Computed values

* amorphous SiO$_2$ surface bearing 4.1 OH groups per nm², inhibitor layer of (3-aminopropyl)triethoxysilane (bound by APTES + H* → SiC7H18NO2* + C2H6O), 1.45 nm² periodic slab model: r2SCAN+rVV10 (remark: this method missed its lab check on layers' densities and losses; one patch of a glass that a learned potential made; the slab has a lower form) saturated surface coverage, with filling stopped when sites run out or the energy gain per further molecule is more than 0.6 eV below that of the first 1.4 molecules per nm²
* bare Cu(111), inhibitor layer of 1,3-dimethylimidazol-2-ylidene (bound by IMe → C5H7N2* + ½ H2), 1.48 nm² cell: RPBE//r2SCAN+rVV10 (remark: r2SCAN+rVV10 missed its lab check on layers' densities and losses) saturated surface coverage, with filling stopped when sites run out or the energy gain per further molecule is more than 0.8 eV below that of the first 2.7 molecules per nm²
* amorphous Al2O3 with 7.2 OH per nm², inhibitor layer of 1-hexyne (bound by BuCCH + H* → C6H11*), 1.11 nm² cell: optB88-vdW//r2SCAN+rVV10 (remark: r2SCAN+rVV10 missed its lab check on layers' densities and losses; one patch of a glass that a learned potential made; sensitive to the site; the slab has a lower form; this layer may not form) saturated surface coverage, with filling stopped when sites run out or the energy gain per further molecule is more than 0.6 eV below that of the first 3.6 molecules per nm²